DFT results

CuAuK2Se2 in C2/m, #12 was studied in SevenNet-0 (machine-learned potential), where its softest optical mode frequency at q = 0 (negative if unstable) equals 21.86 cm^-1.